DFT-HSE06 gives oxygen vacancy near the Al$_{2}$SiO$_{5}$/GaN(0001) interface (interface 1: Ga-polar GaN (0001) vs. amorphous Al$_{2}$SiO$_{5}$, site 4.0 Å inside the Al$_{2}$SiO$_{5}$, bonded to 2 Al + 1 Si) (remark: one site in one model; a metastable level; a nearby site is lower; a lower state of another sort isn't counted; includes a wider rearrangement of the stack; this method missed its lab check) a (+1/0) charge transition level above the VBM of GaN of 2.13 eV, an E$_{c}$ − E(+1/0), GaN of 1.08 eV, a thermodynamic charge-state transition energy (+1/0) measured from the valence band top of amorphous Al$_{2}$SiO$_{5}$ of 2.98 eV and a thermodynamic transition level (+1/0), energy below the conduction band minimum of amorphous Al$_{2}$SiO$_{5}$ of 2.74 eV.